First-principles data

1. alpha-Al2O3 (R-3c), Cl on O's site next to Y on Al's site, charge 0, spin 1/2, about C1 symmetry, nucleus: O with 4 Al at 1.86 to 1.99 Å, 3.13 Å from the atom with the most spin: HSE06 (remark: this charge is never the stable one) smallest-magnitude principal value of the ¹⁷O hyperfine tensor -46.6 MHz, intermediate-magnitude principal value of the ¹⁷O hyperfine tensor -46.9 MHz, ¹⁷O A-tensor eigenvalue of largest magnitude -53.5 MHz, core-polarization contribution to the ¹⁷O isotropic hyperfine coupling constant 0.73 MHz
2. CdS (P6₃mc, no. 186), WZ, (0001)[1-100] shear loading, other σij = 0: r2SCAN (remark: this method missed its lab check) ideal shear strength τ_max (first peak of true stress vs. strain) 2.73 GPa, τ_ideal/G 0.184
3. a-InZnO (In:Zn = 5:1), O atom (bonded to 2 In and 1 Zn at 2.07 to 2.10 Å), sample 3, generated by quenching, no defect introduced: r2SCAN with semicore states (remark: such values missed their lab check; a learned potential made the glass) ¹⁷O QCC (C_Q) -4.11 MHz
4. amorphous In-Ga oxide (In:Ga = 2:1), In atom (bonded to 5 O; to 6 O without the defect; 3.35 Å from the defect) at interstitial H (charge +1; as a hydroxyl; nearest metals In at 2.6 Å, In at 2.6 Å, In at 2.8 Å, Ga at 2.8 Å and Ga at 3.0 Å): HSE06 on r2SCAN geometries (remark: such values missed their lab check, which had only other elements; a learned potential made the glass; the sign means little, as η is near 1) ¹¹⁵In NQCC (C_Q) 167 MHz